DFT results

## Sc2CI2 (01-11) surface (#164)
r²SCAN+D4 results
surface energy: 0.23 J/m²